At the r2SCAN+D3(BJ) level, beta-tellurium trioxide (+3% uniaxial strain along [0001]) shows a total energy per atom referenced to zero strain of 7.184 meV/atom and a uniaxial stress σ (positive in tension) of 6.930 GPa.